Simulation summary

DFT-PBE predicts that fcc nickel has a magnetic moment of 0.64 μ_B/atom. Experimentally, Ni (Fm-3m) has a saturation moment per atom of 0.61 μB (fcc).

PBE+U gives Rb2Ag4Co2O5 (space group P21/c) a magnetic moment of 0.00 μ_B/atom.

rev-vdW-DF2 predicts that H2NiO2 (space group P-3m1) (at 1 GPa) has a magnetic moment of 0.40 μ_B/atom.

PBE+U predicts that VSr2P2O9 (space group Cc) has a magnetic moment of 0.07 μ_B/atom.

DFT-PBE predicts that Mn2ZrWO8 (space group Amm2) has a magnetic moment of 0.67 μ_B/atom.

DFT-PBE predicts that CuMg2O3 (space group Immm) ([010] axis strained uniaxially by -0.8%) has a magnetic moment of 0.15 μ_B/atom.

DFT-r2SCAN predicts that Ni2FeGe (space group P4/mmm) (remark: not the ground state) has a magnetic moment of 0.83 μ_B/atom.

DFT-PBE gives gamma′-Fe4C (+3% isotropic strain within the (001) plane) a magnetic moment of 1.68 μ_B/atom.

DFT-PBEsol predicts that PrCuAl3 (space group I4mm) (+1.5% shear strain between [110] and [001]) has a magnetic moment of 0.43 μ_B/atom.

HSEsol gives manganese(II) telluride (MnTe) (space group P63/mmc) (uniaxial [11-20] strain of +2%, laterally clamped) (remark: not the ground state) a magnetic moment of 2.32 μ_B/atom.

DFT (LDA) gives TiLiC2O6 (space group R32) a magnetic moment of 0.10 μ_B/atom.

r²SCAN+rVV10 gives a sheet of H2FeO2 (+1% biaxial strain in its plane) a magnetic moment of 0.80 μ_B/atom.